Simulation summary

compound & symmetry & system & theory & result \\
\hline
YCoRuGe2 & I-4m2 & - & DFT (r2SCAN) & density of states within about 0.4 eV of the Fermi level 0.441 states/eV per atom \\
CuNb2Se6 & - & point defect S_Se (site 2 of 3) in a sheet, 1 in 18 & hybrid DFT (HSE06) & density of states within about 0.4 eV of the Fermi level 0.291 states/eV per atom \\
LiLuC2O6 & R-3 & Y substituting for Lu, 1 in 4 & HSE12 & theoretical widest gap near the Fermi level 7.125 eV; theoretical gap between filled and empty levels 7.125 eV \\
CsPSSe2 & Immm & (110) surface, 5.7 Å film & DFT-PBEsol & theoretical band gap 1.58 eV \\
VRuTe3 & R-3 & - & PET-OMat-S (machine-learned potential) & energy of formation -0.22 eV per atom \\
ordered Al0.8Ga0.2P0.6As0.4 (0 1 0) & Cm & 5.9 Å film & hybrid DFT (HSE06) & ionization potential 5.89 eV \\
nickel monosilicide & C2/m & - & r2SCAN+rVV10 & density of states within about 0.2 eV of the Fermi level 0.285 states/eV per atom; mean Fermi velocity 6.976 10⁵ m/s \\
rutile (titania) & - & point defect La_Ti, 25% La & PBEsol+SOC & net spin moment of the cell 0.999 μB; largest spin moment on one atom 0.585 μB; largest orbital moment on one atom, in size 0.001 μB \\